Simulation summary

With r2SCAN, we obtain for an O atom (bonded to 2 Ga and 1 Zn; 3.05 Å from the defect) at interstitial H (charge -1; as H on metal; nearest metals Zn at 1.7 Å, Zn at 1.8 Å, Zn at 3.5 Å, Ga at 3.6 Å and In at 3.7 Å) in low-density non-crystalline InGaZnO₄ (mass density 5.24 g/cm³) (remark: such values missed their lab check; a learned potential made the glass; usually not the lowest form at this charge; includes a lasting rearrangement of the glass) a quadrupole coupling C_Q of ¹⁷O of 3.81 MHz and a field-gradient asymmetry η of 0.66.